DFT results

cubic Sr2Si, (110) face, top layer Sr2Si, then Sr2Si / r2SCAN / displacement of surface strontium atoms away from the middle of the slab -0.06 Å / displacement of surface silicon atoms away from the middle of the slab -0.18 Å